| crystal | space group | theory | remark | result |
|---|---|---|---|---|
| Cs3AgCa2F9 | C2/m | r²SCAN | - | calculated E$_{g}$^dir 0.84 eV |
| FrAm(PO$_{4}$)$_{2}$ | C2/m | r²SCAN | - | calculated E$_{g}$^dir 0.48 eV; bandgap calculated with spin–orbit coupling (SOC) 0.30 eV |
| CaMg2Se3 | Immm | HSE | - | calculated E$_{g}$^dir 3.12 eV; bandgap calculated with spin–orbit coupling (SOC) 3.00 eV; calculated E$_{g}$^dir (with SOC) 3.00 eV |
| triclinic NdBO$_{3}$ | - | GW (G0W0@r²SCAN) | 4f levels left out | calculated E$_{g}$^dir 7.89 eV; QP weight at the VBM 0.79; quasiparticle weight at the conduction band minimum 0.85 |
| K$_{2}$NbSi$_{6}$O$_{15}$ | P$\bar{1}$ | r²SCAN | - | calculated E$_{g}$^dir 0.99 eV |
| Y(HCO$_{2}$)$_{3}$ | R3m | HSE | - | calculated E$_{g}$^dir 5.87 eV; bandgap calculated with spin–orbit coupling (SOC) 5.87 eV |
| Tl$_{2}$BaCr$_{2}$O$_{8}$ | R$\bar{3}$m | HSE | - | calculated E$_{g}$^dir 3.59 eV; bandgap calculated with spin–orbit coupling (SOC) 3.52 eV; calculated E$_{g}$^dir (with SOC) 3.55 eV |
| Ba$_{2}$CaAmO$_{6}$ | P2$_{1}$/c | HSE | - | calculated E$_{g}$^dir 2.39 eV |
| Ca$_{2}$PdO$_{3}$ | Immm | r²SCAN | - | calculated E$_{g}$^dir 0.97 eV |
| NaAu(SO$_{4}$)$_{2}$ | P2$_{1}$/c | HSE | - | calculated E$_{g}$^dir 3.53 eV; bandgap calculated with spin–orbit coupling (SOC) 3.58 eV; calculated E$_{g}$^dir (with SOC) 3.59 eV |
| Cs$_{5}$H$_{3}$I$_{2}$ | C2/m | HSE | - | calculated E$_{g}$^dir 3.80 eV; bandgap calculated with spin–orbit coupling (SOC) 3.79 eV; calculated E$_{g}$^dir (with SOC) 3.79 eV |
| CH$_{6}$BeCl$_{3}$P | Pc | HSE | - | calculated E$_{g}$^dir 6.78 eV; bandgap calculated with spin–orbit coupling (SOC) 6.71 eV |
| Sr$_{2}$HoReO$_{6}$ | Fm$\bar{3}$m | HSE | 4f levels left out | calculated E$_{g}$^dir 1.30 eV |
| Tl2PtU3O12 | R-3m | HSE | - | calculated E$_{g}$^dir 2.97 eV; bandgap calculated with spin–orbit coupling (SOC) 2.72 eV; calculated E$_{g}$^dir (with SOC) 2.72 eV |
| Ni$_{2}$GaSeS$_{2}$ | P1 | HSE | - | calculated E$_{g}$^dir 1.32 eV |
| defect chalcopyrite HgAl$_{2}$Se$_{4}$ | - | GW (G0W0@r²SCAN) | - | calculated E$_{g}$^dir 2.88 eV; QP weight at the VBM 0.77; quasiparticle weight at the conduction band minimum 0.80; bandgap calculated with spin–orbit coupling (SOC) 2.77 eV; calculated E$_{g}$^dir (with SOC) 2.77 eV |
| BaZn$_{3}$V$_{2}$O$_{8}$(OH)$_{2}$ | R$\bar{3}$m | GW (G0W0@r²SCAN) | - | calculated E$_{g}$^dir 5.65 eV; QP weight at the VBM 0.77; quasiparticle weight at the conduction band minimum 0.75; bandgap calculated with spin–orbit coupling (SOC) 5.43 eV; calculated E$_{g}$^dir (with SOC) 5.64 eV |
| Ca2MgBr6 | C2/m | HSE | - | calculated E$_{g}$^dir 5.39 eV; bandgap calculated with spin–orbit coupling (SOC) 5.27 eV; calculated E$_{g}$^dir (with SOC) 5.27 eV |
| Fr2AgScF6 | Fm-3m | HSE | - | calculated E$_{g}$^dir 5.79 eV; bandgap calculated with spin–orbit coupling (SOC) 5.47 eV; calculated E$_{g}$^dir (with SOC) 5.69 eV |
| ZnCr2TiO6 | R3 | HSE | - | calculated E$_{g}$^dir 3.94 eV |
| C$_{6}$H$_{13}$Cl$_{2}$Fe$_{2}$NO$_{11}$ | Cc | HSE | - | calculated E$_{g}$^dir 3.71 eV |
| C8H24N4P4 | I41/a | HSE | - | calculated E$_{g}$^dir 5.50 eV; bandgap calculated with spin–orbit coupling (SOC) 5.50 eV |
| CaCuO$_{2}$ | P2$_{1}$/c | HSE | - | calculated E$_{g}$^dir 3.45 eV |
| LiZrCoGe | F-43m | HSE | - | calculated E$_{g}$^dir 2.44 eV; bandgap calculated with spin–orbit coupling (SOC) 1.71 eV |